am-Al₂O₃ with a surface F concentration of 7.2 at./nm², surface Al atom (bonded to 4 O and 2 F; 2.7 Å below the surface's top heavy atom) / PBEsol ΔSCF on r2SCAN+rVV10 geometries (remark: its lab check passed, but had no case like this; one small patch, and a learned potential made the glass; the surface is metastable, as it has a lower form; its calibration, in a metal, may not carry over) / Al 2p3/2 BE (vs. E_vac, one-point calibration to experiment) 81.63 eV